NaRa2PuO6 (space group Fm-3m)
functional: HSE
computed lowest direct bandgap: 3.44 eV

monoclinic Li2USn3Se6 (lithium uranium tin selenide) (space group C2/m)
functional: HSE
computed lowest direct bandgap: 1.52 eV

hexagonal ZnO (zinc oxide) (space group P63mc)
functional: HSE
computed lowest direct bandgap: 2.47 eV
computed band gap including spin-orbit coupling: 2.45 eV
lab value: ZnO (wurtzite, P63mc): band gap = 3.2 eV

tetragonal RaPbBr4 (radium lead bromide) (space group P4/mmm)
functional: r2SCAN+rVV10
computed lowest direct bandgap: 3.07 eV
computed band gap including spin-orbit coupling: 2.50 eV

cubic Cs2CdFe(CN)6 (space group Fm-3m)
functional: HSE
computed lowest direct bandgap: 5.92 eV
computed band gap including spin-orbit coupling: 5.68 eV

AuTeO4 (space group C2/m)
functional: HSE
computed lowest direct bandgap: 1.50 eV
computed band gap including spin-orbit coupling: 1.34 eV
computed direct gap E_g,dir with spin-orbit coupling included: 1.40 eV

triclinic PbFe2(SeO3)4 (space group P1)
functional: HSE
computed lowest direct bandgap: 3.25 eV
computed band gap including spin-orbit coupling: 3.21 eV

monoclinic Mn(C4H4N2)2(SeCN)2 (space group C2/m)
functional: HSE
computed lowest direct bandgap: 2.51 eV

monoclinic Li5AgSe3 (lithium silver selenide) (space group C2/c)
functional: HSE
computed lowest direct bandgap: 2.82 eV
computed band gap including spin-orbit coupling: 2.75 eV

trigonal AgPaV2O8 (silver protactinium vanadium oxide) (space group P-3m1)
functional: HSE
computed lowest direct bandgap: 4.08 eV
computed band gap including spin-orbit coupling: 3.93 eV
computed direct gap E_g,dir with spin-orbit coupling included: 3.95 eV

rhombohedral Ra2La2NiW2O12 (space group R-3m)
functional: HSE
computed lowest direct bandgap: 4.10 eV
computed band gap including spin-orbit coupling: 4.05 eV

BaGa2Te4 (space group P4/nbm)
functional: HSE
computed lowest direct bandgap: 1.15 eV
computed band gap including spin-orbit coupling: 0.89 eV
computed direct gap E_g,dir with spin-orbit coupling included: 0.89 eV